Calculated properties

* OH-terminated amorphous InGaZnO₄ (6.9 OH nm⁻²), Ga atom (bonded to 3 N, and to O of the surface) of intact adsorbed Ga(NMe2)3, adsorbed at a surface density of 0.86 × 10¹⁴ per cm²: r2SCAN ΔSCF on r2SCAN+rVV10 geometries (remark: not checked against measurements; one small patch, and a learned potential made the glass; the surface is metastable, as it has a lower form; a bond of the surface opens) core-level Ga 2p3/2 binding-energy shift (relative to Ga bonded to 3 N in gaseous Ga(NMe2)3) -0.63 eV, initial-state part of the Ga 2p3/2 shift (relative to Ga bonded to 3 N in gaseous Ga(NMe2)3) 0.16 eV, final-state (screening) part of the Ga 2p3/2 shift (relative to Ga bonded to 3 N in gaseous Ga(NMe2)3) -0.79 eV
* cubic ordered In₀.₂₅Al₀.₇₅P (space group P-43m), indium-site sodium, atomically ordered alloy: r2SCAN with HSE06 band edges (remark: the host's gap may be too narrow) transition level above valence band (+1/0) 0.36 eV, transition level below conduction band (+1/0) 2.04 eV, transition level above valence band (0/-1) 0.82 eV, transition level below conduction band (0/-1) 1.58 eV, transition level above valence band (-1/-2) 1.15 eV, transition level below conduction band (-1/-2) 1.26 eV
* GeSe (amorphous), reaction Ge-Ge + H2 → Ge-H + H-Ge of one molecule with one Ge-Ge bond, reaction at one typical bond 2.55 Å long, with 2 Se and 2 Ge around the attacked germanium and 3 Se and 1 Ge around the outgoing one, whose remaining bonds lie 105°, 115° and 132° from the reacting bond: transition-state theory on r2SCAN+rVV10 (remark: not checked against measurements; a learned potential made the glass; other bonds change too; may be several orders of magnitude too high; includes a lasting rearrangement of the glass; a higher saddle may lie on the way; no tunnelling or back reaction) log10 of the rate per bond in s⁻¹ (in equilibrium with the gas at 1 bar, 25 °C) -20.5
* α-cristobalite SiO2(101) with 4.9 single silanols per nm², reaction O-H* + O-AlMe(OiPr)* → (O)2Al(OiPr)* + CH4 (later ligand exchange; following O-H* + AlMe2(OiPr) → O-AlMe(OiPr)* + CH4; the grafted Al is bonded to one O and one OH of the surface), 1.63 nm² cell: transition-state theory on r2SCAN+rVV10 (remark: this method missed its lab check on barriers) log10 of the rate constant of crossing the barrier in s⁻¹ (100 °C) 3.1, log10 of the rate constant of crossing the barrier in s⁻¹ (200 °C) 5.1, log10 of the rate constant of crossing the barrier in s⁻¹ (300 °C) 6.4, log10 of the rate constant of crossing the barrier in s⁻¹ (400 °C) 7.4
* surface reaction Ti(CH₃)Cl₃* + AlH₃* ⟶ Ti(CH₃)Cl₂* + AlH₃Cl* on the Al-terminated Al₃Ti(110) slab: rev-vdW-DF2 (remark: this method missed its lab check) activation barrier from the separately adsorbed reactants 0.67 eV
* Si₂H₆ on I/Mo(110) at an I precoverage of 5.3 atoms/nm², slab area 1.12 × 10⁻¹⁴ cm² per cell: r2SCAN+rVV10//rev-vdW-DF2 (remark: the same calculation in rev-vdW-DF2 missed its lab check on clean surfaces; an adsorbed state may be short-lived; only a state on top of the layer, and a chemisorbed one may have been missed; it may split as it lands) adsorption energy (negative if bound) -0.28 eV
* amorphous In-Zn mixed oxide with a molar In-to-Zn ratio of 1:1, O atom (bonded to 2 In and 2 Zn at 1.89 to 2.58 Å), defect-free quenched configuration #7: r2SCAN (remark: such values missed their lab check; a learned potential made the glass; the sign means little, as η is near 1) quadrupole coupling C_Q of ¹⁷O -2.17 MHz, field-gradient asymmetry η 0.90
* cubic RuAl (space group Pm-3m), substitutional-interstitial Si-O pair (Si on the Al site), CsCl prototype, 108-site cell, d = 1.74 Å, non-overlapping host neighbour shells, O neighbours: 1 Al + 4 Ru: PBEsol on rescaled r2SCAN geometries (remark: not checked against measurements) binding energy (positive if they attract) -0.353 eV
* a single Mn adatom on bare WC(0001), ending in W: r2SCAN+rVV10 (remark: functionals disagree on its spin) distance to the nearest W atom (at the easiest hop's saddle) 2.54 Å, height above the clean surface's outermost atom (at the easiest hop's saddle) 2.10 Å, Bader charge (at the easiest hop's saddle) 0.29 e, magnitude of its Hirshfeld spin moment (at the easiest hop's saddle) 4.30 μB
* gaseous CoCp2, name: bis(cyclopentadienyl)cobalt: binary-encounter-Bethe (BEB) theory on G0W0 levels//ωB97X-D3(BJ) (remark: not checked against measurements; a ground state's spin is unsure) electron-impact ionization rate coefficient (Maxwellian electrons, kT = 2 eV) 1.7e-15 m³/s, electron-impact ionization rate coefficient (Maxwellian electrons, kT = 3 eV) 9.3e-15 m³/s, electron-impact ionization rate coefficient (Maxwellian electrons, kT = 5 eV) 4.7e-14 m³/s, electron-impact ionization rate coefficient (Maxwellian electrons, kT = 10 eV) 2.1e-13 m³/s
* an extra Zr atom in hydrogenated amorphous silicon nitride (SiN:H) with 20% H, mean over cells' lowest sites: r2SCAN+rVV10 on r2SCAN geometries (remark: not checked against measurements; the glass is a bond-switching model; the guest binds to a flaw of the glass in some cells) transition level above valence band (+2/0) 1.54 eV
* Al(N(CH3)2)2I adsorbed on Al/Cu-terminated θ-CuAl2(101): optB88-vdW//rev-vdW-DF2 (remark: the same calculation in rev-vdW-DF2 missed its lab check) adsorption energy (negative if bound) -2.60 eV, formation energy (against Al(s), CH4(g), NH3(g), HI(g) and H2(g)) -0.60 eV
* NH₂- and H-passivated Si(100)-2×1 (one of each per dimer, NH₂ lining one side of the row and H the other), F atom (bonded to B; one of 3 alike) of intact adsorbed BF3, adsorbed at a surface density of 0.85 × 10¹⁴ per cm²: r2SCAN on r2SCAN+rVV10 geometries Bader charge of F (ground state) -0.86 e, Bader charge of F (with the core hole, counting its charge) -0.04 e, adsorbate's gain of Bader electrons with the core hole (which overstates the charge transfer) 0.13, range of the initial-state F 1s shifts over the like atoms (highest less lowest) 0.27 eV
* alpha-Al₂O₃, oxygen-site fluorine adjacent to hydrogen at an interstitial site, total spin moment of 0 μB in the +2 charge state and 1 μB in the +1 charge state, with a metastable structure in the +2 charge state: DD-r2SCAN + one-dimensional multiphonon theory with HSE06 coupling (remark: one charge is never the lowest (negative U); the pair isn't bound at some charges; one vibration describes it poorly; from an extrapolated curve; other routes probably dominate; such values missed their lab check badly, and real capture can be far faster) direct multiphonon capture cross-section at 300 K (electron capture at charge +2) 1.5e-14 cm²
* amorphous In-Ga oxide (In:Ga = 1:1), In atom (bonded to 5 O; 3.75 Å from the defect) at an O vacancy (charge 0; the missing O was bonded to 2 In and 2 Ga; nearest metals Ga at 1.3 Å, In at 1.9 Å, In at 2.2 Å, Ga at 2.6 Å and Ga at 3.6 Å): HSE06 on r2SCAN geometries (remark: such values missed their lab check, which had only other elements; a learned potential made the glass) quadrupole coupling C_Q of ¹¹⁵In 381 MHz
* the second transition state in the aqueous cleavage of the Si-Ge bond of Si(OH)2-Ge on an edge of a ten-atom cage cut from silicon and capped with H, as on a (100) face, with Si elsewhere (a cluster model of SiGe) by water, 3 further explicit waters, in pure water, associative path; at this point: Si-Ge breaks and H transfer: ωB97M-V/SMD//B3LYP-D4 Si-Ge Wiberg bond order (bond to the leaving group) 0.12, intrinsic atomic orbital charge on the central Si 1.51 e, intrinsic atomic orbital charge on the leaving Ge -0.50 e
* clean (10-10)-oriented GaN surface, surface Ga atom (bonded to 3 N, and to O of the adsorbate; level with the adsorbate-free surface's top heavy atom) beside intact adsorbed acetylacetone (enol), adsorbed at a surface density of 1.01 × 10¹⁴ per cm²: PBEsol ΔSCF on r2SCAN+rVV10 geometries (remark: its lab check passed, but had no case like this; its calibration, in a metal, may not carry over; at best metastable, as a reacted form is lower) core-level Ga 2p3/2 binding energy (from the vacuum level of the adsorbate-free surface, calibrated to one measured line) 1121.76 eV
* gas-phase dissociative electron attachment e⁻ + B(NH2)(NHtBu)2 → B(NH2)(NHtBu)⁻ + NHtBu: ωB97M-V//ωB97X-D3(BJ) (remark: not checked against measurements) thermochemical threshold energy at 0 K 4.89 eV
* a 3-atom Pt cluster on bare InP(110), lowest form found, including any reaction with the surface: rev-vdW-DF2 (remark: the same calculation in r2SCAN+rVV10 missed its lab check; may include a change of the surface itself; an atom lies within the surface; it reacts with the surface, and a lower structure may well be missing; the program warned about an electronic state) binding energy per atom against free atoms (positive if bound) 6.16 eV
* intermediate of the gas-phase addition Mo((CH3)3CN)2Cl2 + BH3 → MoH(BH2NC(CH3)3)((CH3)3CN)Cl2, in the singlet state, with the new bonds and those yet to be cleaved: ωB97X-D3(BJ) B-H distance (bond that the reaction breaks) 1.26 Å, B-H Mayer bond order (bond that the reaction breaks) 0.70, Mo-H distance (bond that the reaction forms) 2.10 Å, Mo-H Mayer bond order (bond that the reaction forms) 0.26, B-N distance (bond that the reaction forms) 1.58 Å, B-N Mayer bond order (bond that the reaction forms) 0.65
* cubic CoSi₂ (space group Fm-3m), silver atoms randomly occupying cobalt lattice sites, c = 2.9/100 per lattice site, or 9% relative to Co sites only: PBEsol shortest distance from Ag to the nearest Ag 3.78 Å, shortest distance from Ag to the nearest Co 3.73 Å, shortest distance from Ag to the nearest Si 2.46 Å, shortest distance from Co to the nearest Co 3.70 Å, shortest distance from Co to the nearest Si 2.23 Å, shortest distance from Si to the nearest Si 2.46 Å
* the aqueous cleavage of the Si-O bond of Si(OH)3-OAs(OH)2 (a cluster model of arsenic-doped oxide) by two HF, 3 further explicit waters, etchant at 1 mol/L, its parts already together, associative path: ωB97M-V/SMD//B3LYP-D4 (remark: this method missed its lab check) Gibbs energy of the reactant complex relative to the separated reactants (25 °C) 18.7 kJ/mol, Gibbs energy of the first transition state relative to the separated reactants (Si-F forms, 25 °C) 54.6 kJ/mol, Gibbs energy of the first intermediate relative to the separated reactants (adduct, 25 °C) 27.1 kJ/mol, Gibbs energy of the second transition state relative to the separated reactants (2 H transfers, 25 °C) 43.1 kJ/mol, Gibbs energy of the second intermediate relative to the separated reactants (adduct, 25 °C) 33.0 kJ/mol, Gibbs energy of the third transition state relative to the separated reactants (Si-O breaks, 25 °C) 36.9 kJ/mol
* β-phase Si₃N₄(0001) at coverages of 6.0 NH₂ nm⁻² and 6.0 NH nm⁻², reaction N-Zr(C5H5)(NMe2)2* + NH3 + NH3 → N-Zr(C5H5)(NH2)(NMe2)* + HNMe2 + NH3 (co-reactant's ligand exchange; following N-H* + ZrCp(NMe2)3 → N-Zr(C5H5)(NMe2)2* + HNMe2; the grafted Zr is bonded to one NH of the surface), simulation box cross-sectional area: 1.50 nm2: r2SCAN+rVV10 zero-point correction to the activation barrier (from the adsorbed state) -0.13 eV, zero-point correction to the transition-state energy (relative to the separated reactants) 0.05 eV, zero-point correction to the co-adsorption energy of both molecules before reaction 0.18 eV, zero-point correction to the reaction energy (from the separated reactants to the separated products) 0.02 eV
* p(2×2)-O/Ir(111) (0.25 ML, fcc hollow), I atom (bonded to 3 Ir of the surface) of reacted TiI4 (split into I3Ti (on Ir and O) and I (on Ir)), adsorbed at a surface density of 0.98 × 10¹⁴ per cm²: PBEsol ΔSCF on r2SCAN+rVV10 geometries (remark: its lab check passed, but had no case like this; other products may be lower) core-level I 3d5/2 binding energy (from the Fermi level, calibrated to one measured line) 619.80 eV